DFT results

We ran HSE06 on r²SCAN geometries on an In atom (neighbours O at 2.11, 2.16, 2.21 and 2.23 Å; nearest metal Zn at 2.86 Å; 3.44 Å from the defect) with the most spin in its sphere at an O vacancy holding one H (charge 0; as H on metal; the missing O was bonded to 1 In and 2 Ga; nearest metals Ga at 1.7 Å, Ga at 1.7 Å, Zn at 2.9 Å, In at 3.4 Å and Zn at 3.5 Å) in a-InGaZnO4 model prepared by cooling at 270 K/ps (remark: not checked against measurements; a learned potential made the glass; this method's Ga and In couplings were 30 to 70% too small in two measured radicals; the isotropic part lacks core polarization; this form is never the stable one in HSE06) and found that its ¹¹⁵In isotropic hyperfine coupling constant is 4028 MHz, its ¹¹⁵In hyperfine interaction along the principal axis of weakest coupling is 3941 MHz, its ¹¹⁵In HFCC (intermediate-magnitude principal component) is 3944 MHz and its ¹¹⁵In A-tensor principal value (largest by absolute value) is 4200 MHz.